DFT results

We ran HSE06 hybrid DFT on the point defect S_N in 2H-AlN (charge 0, spin 1/2, about Cs symmetry, nucleus: Al with 4 N at 1.88 to 1.91 Å, 3.26 Å from the atom with the most spin) (remark: the isotropic part lacks core polarization) and found that its a_iso(²⁷Al) is 46.7 MHz and its axial part b of the aluminum-27 hyperfine interaction (A∥ = A_iso + 2b) is 1.44 MHz.
We ran HSE06 hybrid DFT on a nearest-neighbor Zr_Al–Ca_Al pair in alpha-Al2O3 in #167 (charge -1, spin 1/2, about C3 symmetry, nucleus: Al with 6 O at 1.84 to 2.01 Å, 3.53 Å from the atom with the most spin, mean of 3 alike) (remark: the isotropic part lacks core polarization) and found that its a_iso(²⁷Al) is 3.95 MHz and its axial part b of the aluminum-27 hyperfine interaction (A∥ = A_iso + 2b) is 0.60 MHz.